DFT results

r2SCAN meta-GGA gives a neutral Ta-on-Nb antisite in TaNbC2 (R-3m) (32-atom cell) a density of electronic states g(E) within roughly 0.4 eV on either side of the Fermi level of 0.326 states/eV per atom. DFT (PBEsol) predicts that Al₃NbTi₂ (Cmmm) has a density of electronic states g(E) within roughly 0.4 eV on either side of the Fermi level of 0.700 states/eV per atom. BEEF-vdW predicts that NiAs-type zirconium monotelluride has a density of electronic states g(E) within roughly 0.4 eV on either side of the Fermi level of 0.468 states/eV per atom. r2SCAN meta-GGA gives the point defect Cu_Au in AuNi₃C (Pm3̄m) (1/8 substitution) a density of electronic states g(E) within roughly 0.4 eV on either side of the Fermi level of 0.773 states/eV per atom, a spin polarization P close to the Fermi level of -10.47 % and a maximum atom-resolved spin moment of 0.206 μ_B. DFT (PBEsol) gives Ga₅MnZr (P4/mmm) a density of electronic states g(E) within roughly 0.4 eV on either side of the Fermi level of 0.529 states/eV per atom, a spin polarization P close to the Fermi level of -29.58 % and a maximum atom-resolved spin moment of 1.071 μ_B. HSE12s predicts that Pd substituting for Cu (site 3 of 3) in Y4CoCu3 (Pmm2) (1 in 12) has a density of electronic states g(E) within roughly 0.4 eV on either side of the Fermi level of 0.672 states/eV per atom. rev-vdW-DF2 predicts that the point defect Va_Pd× in Al₅PdRh₄ (P4/mmm) (40-atom supercell) has a density of electronic states g(E) within roughly 0.4 eV on either side of the Fermi level of 0.302 states/eV per atom. DFT (PBEsol) predicts that Mn3Co (P4/mmm) (remark: doubtful) has a density of electronic states g(E) within roughly 0.4 eV on either side of the Fermi level of 1.043 states/eV per atom, a spin polarization P close to the Fermi level of 53.92 % and a maximum atom-resolved spin moment of 2.430 μ_B.